{"compound": "V_N near the interfaces of Si3N4 on polar-terminated Al0.25Ga0.75N", "system": "3.7 Å from the N-face Al0.25Ga0.75N (000-1) interface (interface 2) into the amorphous Si3N4, bonded to 3 Si", "method": "HSE06", "remark": "one site in one model; one charge is only metastable; the glass itself may hold the carrier; this method missed its lab check; includes rebonding", "Franck–Condon (vertical) charge transition level, +2 → +1, above the Al0.25Ga0.75N valence band edge [eV]": 1.87, "E(q = +1, geometry of q = +2) − E(q = +1, relaxed geometry) [eV]": 1.45, "ΔQ (+2/+1) [amu^½ Å]": 2.3}